[r2SCAN meta-GGA] zinc diazide (C2): shear modulus of elasticity = 8 GPa, E-modulus = 21 GPa
[r2SCAN+rVV10] KCaNb2O6 (Cmmm): shear modulus of elasticity = 103 GPa, E-modulus = 259 GPa
[r2SCAN meta-GGA] Nb5Ge4 (Pnma): shear modulus of elasticity = 73 GPa, E-modulus = 192 GPa
[r2SCAN meta-GGA] K4UO5 (P-1): shear modulus of elasticity = 24 GPa, E-modulus = 61 GPa